Simulation summary

Q: What does r2SCAN meta-GGA give for Au3 K1 Pt2 in P6/mmm?
A: The magnetic moment is 0.00 μ_B/atom.